Computed values

| Compound | Case | Theory | Remark | Result |
|---|---|---|---|---|
| bare GaN(10-10) | reaction HfCl4 → HfCl3* + Cl* (dissociative adsorption), 0.99 nm² cell | r2SCAN+rVV10 | not checked against measurements | precursor-state adsorption energy before reaction (negative = bound) -3.96 eV; reaction energy relative to the separated reactants -3.67 eV |
| hydrogen-passivated silicon (110) surface outside the reaction site | reaction Si3H8(g) → Si2H5* + SiH3* (dissociative adsorption) at two bonded surface atoms (bare Si and bare Si), 1.25 nm² cell | rev-vdW-DF2//r2SCAN+rVV10 | not checked against measurements | precursor-state adsorption energy before reaction (negative = bound) -0.61 eV; reaction energy relative to the separated reactants -2.36 eV |
| OH-terminated α-Al2O3(0001) with a bridging-OH coverage of 15.3 per nm² | reaction O-H* + SiH3(NiPr2) → O-SiH3* + HNiPr2 (first ligand exchange), 1.37 nm² cell | HSE06-D3(BJ)//r2SCAN+rVV10 | not checked against measurements | precursor-state adsorption energy before reaction (negative = bound) -0.76 eV; E(separated products) − E(separated reactants) -0.71 eV; reaction energy ΔE, separated reactants → separated products, at the most favorable site found -0.91 eV; energy of reaction from isolated reactants to adsorbed products, before any product desorbs -1.34 eV; desorption energy of the gas-phase product 0.63 eV |
| β-Si3N4(0001) (NH2: 6.0 nm⁻², NH: 6.0 nm⁻²) | etch step (*N)2(*NH)Si(OH) + HCl(g) → (*N)2SiCl(OH)···*NH2 (HCl adding across the Si-N back bond (to *NH)), 1.50 nm² cell | RPBE//r2SCAN+rVV10 | not checked against measurements | adsorption energy of the pre-reaction complex (negative if exothermic) -0.24 eV |
| amorphous SiO2 terminated by -OSi(CH₃)₃ at 2.1 nm⁻² and -OH at 2.1 nm⁻² | etch step (*O)3Si(OSi(CH3)3) + HF(g) → (*O)3SiF + Si(CH3)3(OH)(g) (HF replacing OSi(CH3)3), at the Si that starts bonded to O at 1.59, O at 1.61, O at 1.65 and O at 1.65 Å, whose 1.59 Å bond breaks, 1.45 nm² cell | HSE06-D3(BJ)//r2SCAN+rVV10 | not checked against measurements; one patch of a glass that a learned potential made; one site of one small amorphous model | adsorption energy of the pre-reaction complex (negative if exothermic) -0.40 eV; net energy change from isolated reactants to isolated products 0.26 eV; ΔE_rxn from isolated reactants to adsorbed products (before desorption) -0.36 eV; desorption energy E_des of the volatile product 0.62 eV |
| bare rutile TiO2(110) | reaction HfCl4 → HfCl3* + Cl* (dissociative adsorption), 1.15 nm² cell | RPBE//r2SCAN+rVV10 | not checked against measurements; sensitive to the slab's thickness | precursor-state adsorption energy before reaction (negative = bound) 0.05 eV; reaction energy relative to the separated reactants -0.22 eV; energy change from the separated reactants to the product, at the best site located -0.72 eV |
| bare monoclinic ZrO2(-111) | etch step CH3Cl(g) → CH3 (on 1 O) + Cl (on 1 Zr) (CH3Cl breaking its C-Cl bond), 1.33 nm² cell | RPBE//r2SCAN+rVV10 | not checked against measurements | adsorption energy of the unreacted molecule (negative = exothermic) 0.09 eV; reaction energy from the separated reactants to the product -0.59 eV |
| clean (001) surface of germanium with 2×1 periodicity | reaction AsH3(g) → AsH2* + H* (dissociative adsorption; AsH2 goes to the Ge atom and H to the Sn atom) at neighbouring atoms of two dimers in one row (bare Ge and bare Sn), 2.56 nm² cell | HSE06-D3(BJ)//r2SCAN+rVV10 | not checked against measurements; the adsorbed state is at another site | precursor-state adsorption energy before reaction (negative = bound) -1.02 eV |
| bare amorphous HfO2 | etch step *Hf + *OH + HCl(g) → *Hf-Cl + H2O(g) (HCl turning OH into H2O; once the site has reacted with 1 HCl), 1.19 nm² cell | RPBE//r2SCAN+rVV10 | not checked against measurements; one patch of a glass that a learned potential made | adsorption energy of the unreacted molecule (negative = exothermic) 0.15 eV; energy of reaction between the separated reactants and the separated products 0.14 eV; energy of reaction from the isolated reactants to the adsorbed products, without desorption 0.16 eV; desorption energy of the volatile product -0.01 eV |
| Cl/Si(001)-(2×1) | reaction SiCl2(g) + Cl* → SiCl3* (insertion in a surface bond) at a surface Ge atom next to Ge, 2.36 nm² cell | ωB97M-V//r2SCAN+rVV10 | not checked against measurements | precursor-state adsorption energy before reaction (negative = bound) -0.34 eV; reaction energy relative to the separated reactants -1.92 eV |
| AlN(10-10) surface terminated by one NH2 per top-layer Al and one H per top-layer N | reaction N-AlMeCl* + NH3 → N-AlCl(NH2)* + CH4 (co-reactant's ligand exchange; following N-H* + AlMe2Cl → N-AlMeCl* + CH4; the grafted Al is bonded to one N and one NH2 of the surface), 0.93 nm² cell | HSE06-D3(BJ)//r2SCAN+rVV10 | not checked against measurements | precursor-state adsorption energy before reaction (negative = bound) -0.45 eV; E(separated products) − E(separated reactants) -1.01 eV; reaction energy ΔE, separated reactants → separated products, at the most favorable site found -1.08 eV; energy of reaction from isolated reactants to adsorbed products, before any product desorbs -1.25 eV; desorption energy of the gas-phase product 0.24 eV |
| clean Si0.75Ge0.25(001)-(2×1) with ain-plane = a_Si (ε = −1.0%) | reaction SiH3CH3(g) → SiH2CH3* + H* (dissociative adsorption; SiH2CH3 goes to the Ge atom and H to the Si atom) at the two atoms of one dimer (bare Si and bare Ge), 2.36 nm² cell | r2SCAN+rVV10 | not checked against measurements; one random arrangement of the alloy | precursor-state adsorption energy before reaction (negative = bound) -0.66 eV; reaction energy relative to the separated reactants -1.99 eV |
| hydrogen-passivated Ge(100)-2×1 surface with one hydrogen atom on each dimer atom | etch step (*Ge)2(*GeH)GeH + H2(g) → (*Ge)(*GeH)GeH2 + *GeH (H2 breaking the Ge-Ge back bond), 1.28 nm² cell | HSE06-D3(BJ)//r2SCAN+rVV10 with a ωB97M-V cluster correction | not checked against measurements | adsorption energy of the pre-reaction complex (negative if exothermic) -0.08 eV; reaction energy from separated reactants to product 0.71 eV |
| Mo(110) with an ordered (2×1) O adlayer in triply coordinated sites at θ = 1/2 | reaction H2O → OH* + H* (dissociative adsorption), 1.12 nm² cell | r2SCAN+rVV10 | not checked against measurements | precursor-state adsorption energy before reaction (negative = bound) -0.78 eV; reaction energy relative to the separated reactants -1.02 eV; energy change from the separated reactants to the product, at the best site located -1.78 eV |
| otherwise hydrogen-covered 4H-SiC(0001) | reaction C3H8(g) → CH(CH3)2* + H* (dissociative adsorption) at two neighbouring top atoms (bare Si and bare Si), 0.98 nm² cell | RPBE//r2SCAN+rVV10 | not checked against measurements; its electronic state is in doubt | precursor-state adsorption energy before reaction (negative = bound) 0.13 eV; reaction energy relative to the separated reactants -1.33 eV |
| bare Al(111) | reaction Ru(dmbd)(CO)3 → Ru(dmbd)(CO)2* + CO* (dissociative adsorption; dmbd = 2,3-dimethylbutadiene), 1.10 nm² cell | rev-vdW-DF2//r2SCAN+rVV10 | not checked against measurements | precursor-state adsorption energy before reaction (negative = bound) -0.44 eV; reaction energy relative to the separated reactants -0.49 eV; energy change from the separated reactants to the product, at the best site located -0.53 eV |
| clean GaAs(110) | reaction Mg(C5H5)2(g) → MgC5H5* + C5H5* (dissociative adsorption; MgC5H5 goes to the As atom and C5H5 to the Ga atom) at two bonded surface atoms (bare Ga and bare As), 1.35 nm² cell | HSE06-D3(BJ)//r2SCAN+rVV10 | not checked against measurements | precursor-state adsorption energy before reaction (negative = bound) -0.98 eV; reaction energy relative to the separated reactants -1.10 eV |
| AlOF (amorphous) | ligand transfer F* + HCl → Cl* + HF, which hands Cl to a top Al atom (originally bonded to 4 F and 2 O), 1.39 nm² cell | HSE06-D3(BJ)//r2SCAN+rVV10 | not checked against measurements; one site of one small amorphous model; the starting site has a lower form | adsorption energy of the unreacted molecule (negative = exothermic) -0.64 eV; energy of reaction between the separated reactants and the separated products 0.19 eV; energy of reaction from the isolated reactants to the adsorbed products, without desorption -0.26 eV; desorption energy of the volatile product 0.45 eV |
| bare WC(0001), ending in W | etch step CH3F(g) → CH2 (on 3 W) + F (on 1 W) + H (on 3 W) (CH3F breaking its C-F bond), 0.88 nm² cell | r2SCAN+rVV10 | not checked against measurements | adsorption energy of the unreacted molecule (negative = exothermic) -0.46 eV; reaction energy from the separated reactants to the product -2.90 eV |
| pristine TiO2-terminated (001) facet of SrTiO3 in its tetragonal phase | etch step CF4(g) → CF2 (on 1 O) + 2 F (each on 1 Ti) (CF4 breaking its C-F bond), 1.21 nm² cell | rev-vdW-DF2//r2SCAN+rVV10 | not checked against measurements | adsorption energy of the unreacted molecule (negative = exothermic) -0.22 eV; reaction energy from the separated reactants to the product -1.93 eV |
| clean InP(110) | reaction CBr4(g) → CBr3* + Br* (dissociative adsorption; CBr3 goes to the P atom and Br to the In atom) at two top atoms that surface each other across a trough (bare In and bare P), 1.47 nm² cell | HSE06-D3(BJ)//r2SCAN+rVV10 | not checked against measurements | precursor-state adsorption energy before reaction (negative = bound) -0.86 eV; energy change from the separated reactants to the product, at the best site located -2.36 eV |
| clean 2×1-reconstructed Si(001) surface with one Sn impurity just beneath the reaction site | reaction Si2H6(g) → Si2H5* + H* (dissociative adsorption) at the two atoms of one dimer (bare Si and bare Si), 2.36 nm² cell | HSE06-D3(BJ)//r2SCAN+rVV10 | not checked against measurements | precursor-state adsorption energy before reaction (negative = bound) -0.81 eV; reaction energy relative to the separated reactants -2.59 eV |
| fluorinated hexagonal wurtzite (P6_3mc) ZnO(10-10) with 11.9 F/nm² | ligand transfer F* + SiHCl(CH3)2 → Cl* + SiHF(CH3)2, which hands Cl to a top Zn atom (originally bonded to 4 F and 1 O), 1.34 nm² cell | r2SCAN+rVV10 | not checked against measurements; the surface is metastable, as it has a lower form | adsorption energy of the unreacted molecule (negative = exothermic) -0.63 eV; energy of reaction between the separated reactants and the separated products -0.93 eV; energy of reaction from the isolated reactants to the adsorbed products, without desorption -1.08 eV; desorption energy of the volatile product 0.15 eV |